Simulation summary

r²SCAN gives WAlO4 (C2/m) a ΔE_f of -2.7 eV atom⁻¹.